compound, space group, theory, electron mean free path λ at 300 K (r2SCAN) [nm]
Ca2AuPb, P4/mmm, "phonons alone in r2SCAN, at 300 K", 8.9
Ti2B2C, P63/mmc, "phonons alone in r2SCAN, at 300 K", 32.8
rhombohedral Ni3InSnS2, No. 166, "phonons alone in r2SCAN, at 300 K", 7.2
hexagonal NbReSi, No. 189, "phonons alone in r2SCAN, at 300 K", 1.9
tetragonal La2TlH2, No. 139, "phonons alone in r2SCAN, at 300 K", 4.9
hexagonal RhTe, No. 194, "phonons alone in r2SCAN, at 300 K", 4.6
hexagonal TiBeC, No. 187, "phonons alone in r2SCAN, at 300 K", 49.6
cubic YMgCdIn, No. 216, "phonons alone in r2SCAN, at 300 K", 12.1